Calculated properties

## alpha-Sb2Te3, sodium substitutional on antimony
HSE06 hybrid DFT results
shortest Na–Te bond length, q = -2: 3.11 angstrom
Na off-site displacement, q = -2: 0.02 angstrom

## melt-quenched amorphous InGaZnO4 (quench rate 270 K/ps), In atom (bonded to 5 O; 3.97 Å from the defect) at an O vacancy holding two H (charge 0; as two H on metals; the missing O was bonded to 2 In and 2 Zn; nearest metals Zn at 1.8 Å, Zn at 2.0 Å, In at 2.2 Å, Ga at 3.4 Å and Ga at 3.5 Å)
r2SCAN meta-GGA results
remark: not checked against measurements; a learned potential made the glass; includes a lasting rearrangement of the glass; with the core hole its sign may differ
initial-state In 1s core-level binding energy shift relative to the In average in the defect-free film: 0.14 eV
In 1s binding energy shift in the initial-state approximation, relative to the same atom without the defect: -0.11 eV

## two-atom system of uncharged K and Re in free space, lowest-energy state found, separate α and β spatial orbitals
scalar-relativistic MP2 results
remark: unlike r2SCAN's
number of unpaired electrons (nα − nβ) at r = 1.5 Å: 2
number of unpaired electrons (nα − nβ) at r = 1.6 Å: 2
number of unpaired electrons (nα − nβ) at r = 1.8 Å: 2

## the aqueous conversion of [MoO2(C6H5O)(OH)(H2O)2] (distorted octahedral, singlet, ligand bound by 1 phenolic O) to [MoO2(C6H5O)(OH)] (tetrahedral, singlet, ligand bound by 1 phenolic O), balanced by liquid water; ligand, in any protonation state: phenolate
ωB97M-V/SMD//B3LYP-D4 with no outer waters results
remark: not checked against measurements
standard free energy change ΔG° at 25 °C: -5.8 kJ/mol

## orthorhombic Hf0.5Zr0.5O2(100) on amorphous SiO2, O atom (bonded to 1 Si at 1.63 Å and 1 Zr at 2.02 Å with an angle of 164°; at the interface) in a stack
HSE06 ΔSCF results
remark: atoms' shifts narrowly missed their lab check; one small model of the interface; the alloy is an ordered stand-in
O 1s core-level shift relative to the mean binding energy inside orthorhombic Hf0.5Zr0.5O2: 0.40 eV

## gas-phase reaction IrCp(CO)(SMe2) → IrCp(SMe2) + CO
a collision-limit estimate on PBE0-D3(BJ) results
remark: not checked against measurements; a ground state's spin is unsure
upper bound on log10(k∞/s⁻¹) at 200 °C: -14.1
upper bound on log10(k∞/s⁻¹) at 300 °C: -8.3
upper bound on log10(k∞/s⁻¹) at 400 °C: -4.3

## amorphous HfO2 surface with an OH density of 6.7 nm⁻², reaction [C6H6N]* + HfCp2Cl2 → Cl* + [C6H6N]Hf(C5H5)2Cl (HfCp2Cl2 = dichlorobis(cyclopentadienyl)hafnium) at a full inhibitor layer of aniline (bound by aniline + OH* → C6H6N* + H2O; 4.2 per nm²), less one molecule per cell,, 1.19 nm² periodic slab, gas held at 10 Pa
transition-state theory on r²SCAN+rVV10 results
remark: not checked against measurements; from a constrained structure, not a true saddle; one patch of a glass that a learned potential made; with estimated vibrations
Arrhenius activation energy at 250 °C, relative to the adsorbed state: 2.14 eV
log10 A (s⁻¹), reaction from the adsorbed state, 250 °C: 13.4
log10 k_fwd (k_fwd in s⁻¹, adsorbed reactant) at 250 °C: -7.2
log10(k_rev/s⁻¹) at 250 °C: -7.9
log10 of the reaction probability at 250 °C: -17.2

## Al0.83Sc0.17N, layered hexagonal, buckling suppressed by constraint, Gd dopant on 4.17% of cation sites, no applied stress, one SQS realization with cell contents Al38Sc8Gd2N48
r²SCAN+rVV10 results
ECN(Al): 4.5
average bond length of Al: 1.967 angstrom
ECN(Gd): 4.9
average bond length of Gd: 2.212 angstrom
ECN(Sc): 4.8
average bond length of Sc: 2.095 angstrom

## HF on pristine β-Mo2N-type tetragonal W2N(001), coverage 0.68 per nm², reacted: split into F (on W) and H (on W), 1 F-H bond opened
vdW-DF2 results
remark: the same calculation in r2SCAN+rVV10 missed its lab check; the clean slab has a lower form in this method; the surface is metastable, as it has a lower form; other products may be lower
reactive adsorption energy relative to the gas-phase molecule (negative = exothermic): -2.73 eV

## RuH(CO) + CO dissociation channel of the isolated RuH(CO)2 molecule
CCSD(T)//ωB97X-D3(BJ) results
remark: not checked against measurements
0 K bond dissociation energy: 1.57 eV

## conversion of the ring species cyclo[C(CHCH3)CHCHCHCH]* to cyclo[C(CHCH2)CHCHCHCH]* with release of H* onto Ru(10-11)
r²SCAN+rVV10//rev-vdW-DF2 results
remark: not checked against measurements
reaction energy with each species adsorbed separately: -0.50 eV

## an extra F atom in amorphous TiN, mean over cells, at the most stable site
r2SCAN meta-GGA results
remark: a most stable site has a host atom moved to another place, and a lower one may have been missed; a learned potential made the glass
distance from F to the nearest host atom: 2.06 Å
coordination number of F: 3